Computed values

- clean Si(100)-p(2×2) buckled-dimer surface after addition of 3.4 HF per nm², recoil ejection of F from the surface, outermost F atom with 1 F-Si bond to the surface, recoil along the outward surface normal, 1.18 nm² cell, 0 K: r2SCAN molecular dynamics (remark: this method missed its lab check on differences between elements' cohesive energies; from the kinematics of one elastic head-on hit from behind, so not a sputtering threshold) lowest helium ion kinetic energy that can impart the threshold recoil 11.7 eV, lowest neon ion kinetic energy that can impart the threshold recoil 6.71 eV, lowest argon ion kinetic energy that can impart the threshold recoil 7.67 eV, lowest krypton ion kinetic energy that can impart the threshold recoil 11.1 eV, lowest xenon ion kinetic energy that can impart the threshold recoil 15.2 eV, electron energy at which the maximum energy transfer T_max equals the threshold recoil energy 55.1 keV